First-principles data

1. amorphous In-Ga-Zn oxide (In:Ga:Zn = 1:4:1), O atom (bonded to 1 In, 1 Ga and 1 Zn; 2.99 Å from the defect) at interstitial H (charge +1; as a hydroxyl; nearest metals Ga at 2.4 Å, Zn at 2.5 Å, Ga at 3.1 Å, Ga at 3.2 Å and Ga at 3.3 Å): LAK on r2SCAN geometries (remark: such values missed their lab check; a learned potential made the glass; includes a lasting rearrangement of the glass) electric quadrupole coupling constant C_Q of the O-17 nucleus 3.91 MHz
2. a-In–Ga–Zn–O with cation ratio In:Ga:Zn = 1:3:2, In atom (neighbours O at 2.12, 2.13, 2.14, 2.22, 2.26 and 2.27 Å; nearest metal Zn at 2.98 Å; 3.53 Å from the defect) at an O vacancy (charge +2; the missing O was bonded to 2 Ga; nearest metals Ga at 1.6 Å, Ga at 2.7 Å, Zn at 2.8 Å, Ga at 3.1 Å and In at 3.5 Å): LAK ΔSCF on r2SCAN geometries (remark: not checked against measurements; a learned potential made the glass; includes a lasting rearrangement of the glass; without the cell's charged background, about 0.2 eV higher per unit of positive charge) In 3d XPS binding energy shift vs. the mean over In atoms in the defect-free film -0.45 eV